Calculated properties

crystal  theory  remark  result
amorphous Y$_{0.9}$Mg$_{0.1}$O$_{1.45}$/4H-SiC interface  r2SCAN with hybrid band edges  a learned potential made the glass; this method failed a lab check: barrier for electrons  band offset CBM(insulator) − CBM(semiconductor) -0.118 eV
K$_{0.5}$Na$_{0.5}$NbO$_3$/NaTaO$_3$ heterojunction grown on SrTiO$_3$(001)  a dielectric-dependent hybrid with spin–orbit coupling  this method failed a lab check: barrier for electrons  band offset CBM(second layer) − CBM(first layer) 0.987 eV